Au1 Cl4 Pd1 Rb1 (No. 11) was studied in r2SCAN+rVV10, where its theoretical density equals 4.40 g/cm3, its decomposition energy (negative if stable) equals 88 meV/atom and its atomization energy per atom equals 3.08 eV/atom.
Bi3GaO6 (R3) was studied in HSE06 hybrid DFT, where its computed energy gap equals 3.01 eV.
Cs2 I4 Pb1 (No. 139) was studied in HSE06 hybrid DFT, where its computed energy gap equals 2.30 eV.
Within r2SCAN meta-GGA, Ir1 O4 Rh1 (No. 109) is found to have a theoretical density of 9.47 g/cm3, a decomposition energy (negative if stable) of -3 meV/atom, an atomization energy per atom of 4.96 eV/atom and an electronic DOS g(E_F) of 0.51 per eV per atom.
Au1 Bi1 In5 (No. 107) was studied in r2SCAN meta-GGA, where its magnetic moment per atom equals 0.00 μ_B/atom.
BiRhO3 (Pnma) was studied in r2SCAN meta-GGA, where its magnetic moment per atom equals 0.00 μ_B/atom.
Within r2SCAN+U+rVV10, H1 Ni1 O2 (No. 31) is found to have a theoretical density of 5.20 g/cm3 and an electronic DOS g(E_F) of 0.184 per eV per atom. As measured, H1 Ni1 O2 (β) has a density of 4.6 g/cm³.
Within r2SCAN+rVV10, harmonic, B4 H16 Th1 (No. 121) is found to have a r2SCAN-calculated lowest optical vibrational frequency at Γ (minus sign for imaginary modes) of 132 1/cm, a r2SCAN frequency of the highest-lying Γ phonon before the LO-TO correction of 2534 1/cm, an ω_min at cell-doubling q-points (r2SCAN, negative if imaginary) of 62 1/cm, a softest unstable phonon frequency calculated with the r2SCAN functional (negative, or 0 if there is none) of 0 1/cm, an upper limit of the r2SCAN phonon spectrum of 2539 1/cm and a mean vibrational frequency from the r²SCAN functional of 1140 1/cm.
alpha-quartz SiO2 (No. 152) was studied in G0W0 from r2SCAN, where its computed direct–fundamental quasiparticle gap difference (G₀W₀, electron–hole interaction neglected) equals 0.31 eV.
Within r2SCAN+rVV10, CsCrSnS4 (Pm) is found to have a theoretical density of 3.84 g/cm3, a decomposition energy (negative if stable) of -16 meV/atom and an atomization energy per atom of 3.92 eV/atom.
As1 Tb4 Te3 (No. 139) was studied in r2SCAN+rVV10 (remark: 4f moments left out), where its magnetic moment per atom equals 0.00 μ_B/atom.
F6 K1 Ni1 (No. 166) was studied in r2SCAN+U, where its magnetic moment per atom equals 0.62 μ_B/atom.
N16 Se3 Si8 W4 (No. 2) was studied in HSE06 hybrid DFT, where its computed energy gap equals 1.87 eV.
Within r2SCAN+U, Cr1 Mg1 O4 V1 (No. 74) is found to have a theoretical density of 4.31 g/cm3 and a decomposition energy (negative if stable) of 4 meV/atom.
Ca2 Fe2 Na1 O5 (No. 2) was studied in r2SCAN+U, where its computed energy gap equals 1.39 eV.
Within r2SCAN+rVV10, Cs1 I1 La1 Te2 (No. 164) is found to have a theoretical density of 4.72 g/cm3 and an atomization energy per atom of 3.73 eV/atom.